First-principles data

Ca6 Ir1 Pt1 Sr2 (space group Fm-3m)
functional: r²SCAN
D(E_F): 0.69 per eV per atom

CrMnRu4Ga2 (space group P4/mmm)
functional: r²SCAN
D(E_F): 0.74 per eV per atom

Ca2 Ni1 Zn7 (space group P-4m2)
functional: r²SCAN
D(E_F): 0.47 per eV per atom

Cr1 Rh2 Ti3 (space group Cmmm)
functional: r²SCAN
D(E_F): 0.36 per eV per atom